Crystal; Space group; System; Method; Result; observed
CsCl-type TiRh; -; -; WC; "density of states within about 0.2 eV of the Fermi energy 1.409 states/eV per atom; avg. Fermi velocity v_F 3.494 10⁵ m/s"; -
Zr3Ti3In2C2; No. 115; -; LDA; density of states within about 0.2 eV of the Fermi energy 0.632 states/eV per atom; -
rock salt TiN; No. 225; -; AM05; "density of states within about 0.2 eV of the Fermi energy 0.404 states/eV per atom; avg. Fermi velocity v_F 7.308 10⁵ m/s; Hill-averaged shear modulus G_H 198.7 GPa; Young's modulus (Voigt–Reuss–Hill average) 489.3 GPa; C11 644.5 GPa; C12 132.6 GPa"; shear modulus = 192 GPa (cubic), Young's modulus = 440 GPa, C11 = 625 GPa (cubic), C12 = 165 GPa (cubic)
Tb3Al; No. 221; -1% uniaxial strain parallel to [111]; PBE; "density of states within about 0.2 eV of the Fermi energy 4.152 states/eV per atom; avg. Fermi velocity v_F 0.784 10⁵ m/s; near-E_F spin polarization -72.13 %; maximum atom-resolved spin moment 5.742 μB; strain-induced change in total energy 0.667 meV/atom; σ_uniaxial (tensile > 0) -0.867 GPa"; -